DFT results

La2PtNi3 (space group R-3m) was studied in MACE-MPA-0 (machine-learned potential), where its volume equals 17.6 Å³ per atom. Within MACE-MPA-0 (machine-learned potential), Mg2MoInO6 (space group R3) ((0001) plane strained biaxially by -1%) is found to have a volume of 11.5 Å³ per atom. Co2WGe3 (space group P-4m2) was studied in MACE-MPA-0 (machine-learned potential), where its elastic constant C44 equals 50.27 GPa, its Poisson's ratio (Hill average) equals 0.333, its longitudinal speed of sound in a polycrystal equals 4.996 km/s, its transverse speed of sound in a polycrystal equals 2.499 km/s and its elastic Debye temperature equals 337.2 K. Within DFT-r2SCAN, Ir4AgCu (space group Amm2) is found to have a lattice constant a of 4.488 Å, a lattice constant b of 8.044 Å, a lattice constant c of 4.754 Å, a density of 18.19 g/cm³, a mean distance to the nearest neighbour of 2.622 Å and a shortest distance from Ag to its first shell of neighbours of 2.684 Å.